Calculated properties

Calculations on V_O–S complex near the a-Al2O3/a-InGaZnO4 interface (0.6 Å into the amorphous Al2O3 from interface 1) with HSE06 hybrid DFT (remark: one site in one model; not checked against measurements) yield a dissociation energy for release of a free S atom, defect charge q = 0 in both initial and final states of 5.39 eV. With HISS, we obtain for V_O–S complex near the a-HfO2/a-In2O3 interface (0.6 Å into the amorphous In2O3 from interface 1) (remark: one site in one model; not checked against measurements) a dissociation energy for release of a free S atom, defect charge q = 0 in both initial and final states of 3.41 eV and a binding energy of S relative to a free S atom (positive if bound), Fermi level at the CBM of amorphous In2O3 of 3.41 eV. With HSE06 hybrid DFT, we obtain for V_O–S complex near the a-Al2O3/a-InGaZn4O7 interface (0.2 Å into the amorphous Al2O3 from interface 1) (remark: one site in one model; a nearby site is lower; a lower state of another sort isn't counted; a lower structure may be missing; includes a wider rearrangement of the stack; not checked against measurements) an energy required to remove the S atom to a free atom, with the Fermi level at the VBM of amorphous InGaZn4O7 of 4.56 eV. With HSE06 hybrid DFT, we obtain for a regular Si-Si bond with added S near the interface of nitrided SiO2 on Si(001) (1.2 Å into the Si from interface 1) (remark: one site in one model; not checked against measurements) a dissociation energy for release of a free S atom, defect charge q = 0 in both initial and final states of 3.20 eV, an energy required to remove S as a free atom with E_F at the top of the Si valence band of 3.20 eV, a sulfur binding energy referenced to the free atom for a Fermi level in the middle of the silicon band gap (positive when bound) of 3.20 eV and a S binding energy with respect to the isolated atom, Fermi energy at the conduction-band edge of Si (positive if binding is favourable) of 3.20 eV. With HISS, we obtain for the (Ge)(O)(Si)Si• center plus S near the interface between HfO2/SiO2 and Si0.75Ge0.25(001) epitaxially strained to Si (0.6 Å into the Si0.75Ge0.25 from interface 1, the upper (001) face of Si0.75Ge0.25 against SiO2) (remark: one site in one model; the site was built around H, so may be tight; a lower structure may be missing; not checked against measurements) a dissociation energy for release of a free S atom, defect charge q = 0 in both initial and final states of 3.35 eV, a dissociation energy for release of a free S atom, defect charge q = -1 in both initial and final states of 4.40 eV, a binding energy with respect to free atomic sulfur for a mid-gap Fermi level in Si0.75Ge0.25 (positive means favourable) of 3.55 eV and an energy cost of removing the bound S as a free atom with E_F at the conduction band edge of Si0.75Ge0.25 of 4.13 eV. Calculations on V_O–S complex near the a-Al2O3/a-InGa3Zn2O8 interface (0.7 Å into the amorphous Al2O3 from interface 1) with HISS (remark: one site in one model; a lower structure may be missing; not checked against measurements) yield a binding energy of S relative to a free S atom (positive if bound), Fermi level at the CBM of amorphous InGa3Zn2O8 of 3.80 eV. Calculations on an O vacancy with added S near the interface of amorphous HfO2 on amorphous In3GaZn2O8 (0.5 Å into the amorphous In3GaZn2O8 from interface 1) with HISS (remark: one site in one model; a lower structure may be missing; not checked against measurements) yield a dissociation energy for release of a free S atom, defect charge q = +2 in both initial and final states of 2.30 eV. With r2SCAN meta-GGA, we obtain for V_O–S complex near the a-HfO2/a-InGa3Zn2O8 interface (0.7 Å into the amorphous InGa3Zn2O8 from interface 1) (remark: one site in one model; a nearby site is lower; a lower state of another sort isn't counted; a lower structure may be missing; includes a wider rearrangement of the stack; not checked against measurements) a dissociation energy for release of a free S atom, defect charge q = +2 in both initial and final states of 2.92 eV, an energy required to remove the S atom to a free atom, with the Fermi level at the VBM of amorphous InGa3Zn2O8 of 5.84 eV, a dissociation energy for release of a free S atom, E_F at midgap of a-InGa3Zn2O8 of 4.13 eV and a binding energy of S relative to a free S atom (positive if bound), Fermi level at the CBM of amorphous InGa3Zn2O8 of 3.48 eV.